compound, case, method, remark, result
H-H bond scission in adsorbed H2 to give 2 H* on Ir(211) precovered by 9.1 H nm⁻², surface cell area 1.09 nm², optB88-vdW//rev-vdW-DF2, "the same calculation in rev-vdW-DF2 missed its lab check on clean surfaces' barriers; a stray imaginary mode, so a lower structure may lie near; the saddle is mainly another motion than the bond's breaking", transition-state energy relative to the adsorbed reactant 0.14 eV; activation barrier for the back reaction starting from separately adsorbed products 0.80 eV; ETS relative to the gas-phase reactant 0.05 eV
bond-breaking step Rh(CH2CHCH2)3* → Rh(CH2CHCH2)2(CH2CHCH)* + hydrogen adatom on rhodium (211) with a preadsorbed CO density of 7.3 nm⁻², surface cell area 1.78 nm², RPBE//rev-vdW-DF2, "an adsorbed state may be short-lived; the barrier may be too high, as the path starts above the reactants' lowest state; the reactant is unbound in this method, so this means little", transition-state energy relative to the adsorbed reactant 1.23 eV
"loss of one H atom from adsorbed H2O2 to the Mo(110) surface, leaving OOH* and H*, at an oxygen precoverage of 10.7 atoms per nm²", surface cell area 1.12 nm², RPBE//rev-vdW-DF2, "an adsorbed state may be short-lived; the layer has a lower arrangement that the search missed; only an estimate, as no saddle converged", transition-state energy relative to the adsorbed reactant 1.05 eV
dissociation of adsorbed CH3CH2I into C2H5* and I* on Ru(0001) carrying 0.6 p-cymene per nm², "1.59 nm² cell, cymene: p-cymene", rev-vdW-DF2, this method missed its lab check on clean surfaces' barriers, transition-state energy relative to the adsorbed reactant 0.41 eV; activation barrier for the back reaction starting from separately adsorbed products 1.94 eV